Simulation summary

According to MACE-MPA-0 (machine-learned potential), Gd_Pb in rock-salt lead monotelluride (on 1 of 16 sublattice sites) has a substitution energy of -2.31 eV.
According to r²SCAN+SOC, Re_Pd in MoSi2-type Ti2Pd (space group I4/mmm, no. 139) (on 1 of 9 sublattice sites) (remark: doubtful: it includes the strain energy of another functional's geometry) has a substitution energy of 0.53 eV.